Calculated properties

formula  space group  system  method  remark  result
francium potassium gallium chloride Fr$_{2}$KGaCl$_{6}$  Fm$\bar{3}$m, No. 225  -  HSE06  -  mean atomic volume 32.0 Å3/atom
TaMoSi2C4  P3m1  P3m1 order with 20% unlike pairs  PBEsol  -  mean atomic volume 11.7 Å3/atom
MgO$_{6}$Sb$_{2}$  C2/m, No. 12  -  PBEsol  doubtful  hole effective mass m$_{h}$* harmonically averaged over directions 3.705 mₑ
Ta-Cd compound Ta$_{3}$Cd$_{2}$  I4/mmm, No. 139  -  TM  -  mean atomic volume 18.8 Å3/atom
C$_{28}$H$_{22}$O$_{2}$S$_{4}$  P2$_{1}$/c, No. 14  at 2 GPa  HSE06+D3(BJ)  -  calculated band gap E$_{g}$ 1.59 eV
Ru-Pt-Ni-Al compound RuPt$_{2}$NiAl$_{4}$  Cmmm, No. 65  -  r2SCAN  -  formation energy from the elements -0.90 eV atom⁻¹
Li3NiH6  C2/m  -  r2SCAN  -  calculated band gap E$_{g}$ 0.00 eV
NbMo15  Pm-3m  -  r2SCAN  -  DOS near E$_{F}$ (about ±0.4 eV) 0.564 states/eV per atom
manganese fluoride MnF$_{6}$  R$\bar{3}$, No. 148  -  GAM  -  largest local magnetic moment (spin contribution) 1.342 μB
Nb2Ru  I4/mmm  -  PBEsol  -  reflectivity R(λ = 589 nm) 60.79 %; optical constant n at 589 nm 4.217; k (589 nm) 3.975; optical constant n at 193 nm 1.006; k (193 nm) 2.844
beta-Al$_{2}$O$_{5}$Ti  Cmcm, No. 63  -  HISS  -  mean atomic volume 10.0 Å3/atom
Ag$_{2}$AlGaSe$_{6}$Zn$_{2}$  P1, No. 1  under uniaxial strain of -3% in the [010] direction  r²SCAN+D3(BJ)  -  electron effective mass m* 0.13 mₑ
BaFeLuO$_{6}$Sr  F$\bar{4}$3m, No. 216  -  r2SCAN  -  magnetization M 0.30 μB/atom
C$_{6}$H$_{4}$BrNO$_{3}$  P2$_{1}$/c, No. 14  at 1 GPa  HSE06+D3  -  a-axis lattice constant 6.943 Å; lattice constant b 10.61 Å; cell parameter along the c axis 9.688 Å; ρ 2.127 g cm⁻³; mean nearest-neighbour (NN) spacing 1.215 Å; smallest first-neighbour distance of carbon 1.075 Å
Cu$_{2}$Ga$_{3}$NiSc$_{2}$Zr  Imm2, No. 44  -  r2SCAN  -  formation energy from the elements -0.58 eV atom⁻¹
Pd8TeSe  C2  -1% biaxial strain in the (001) plane  r2SCAN  -  a-axis lattice constant 9.692 Å; lattice constant b 4.864 Å; cell parameter along the c axis 8.129 Å; ρ 10.94 g cm⁻³; mean nearest-neighbour (NN) spacing 2.575 Å; smallest first-neighbour distance of selenium 2.383 Å
strontium vanadium oxide SrV$_{2}$O$_{5}$  Pmmn, No. 59  -  PBEsol+DMFT  -  calculated band gap E$_{g}$ 0.64 eV
CuK$_{5}$O$_{2}$Te  P4/mmm, No. 123  -  PBEsol  -  G$_{Hill}$ 11.32 GPa; polycrystalline Young's modulus (Hill) 29.46 GPa; elastic constant C$_{11}$ 45.67 GPa; elastic constant C$_{12}$ 9.16 GPa; elastic constant C$_{13}$ 15.75 GPa
thallium niobium oxide TlNbO$_{4}$  P2/c, No. 13  -  PBEsol  -  electron effective mass m* 0.88 mₑ
BeCdZnSe3  Imm2  -3.6% uniaxial strain along [010], other dimensions held  DD-r²SCANH  -  calculated band gap E$_{g}$ 2.68 eV
Au4AgGa  Cmmm  -  PBEsol  -  mean atomic volume 16.8 Å3/atom
CdO$_{7}$Si$_{2}$Zr  C2, No. 5  under uniaxial strain of -3% in the [100] direction  r2SCAN  -  electron effective mass m* 0.57 mₑ
Zr-Ti-Ir compound Zr$_{3}$Ti$_{3}$Ir$_{2}$  R32, No. 155  -  r2SCAN  -  calculated band gap E$_{g}$ 0.00 eV
FSiSr  R$\bar{3}$m, No. 166  -  HSE06  -  calculated lowest direct band-gap energy E$_{dir}$ 1.860 eV; G$_{Hill}$ 41.45 GPa; polycrystalline Young's modulus (Hill) 102.2 GPa; isotropic Poisson ratio (VRH) 0.233; longitudinal wave speed c$_{L}$ in a polycrystal 5.673 km/s; shear sound speed (polycrystalline) 3.346 km/s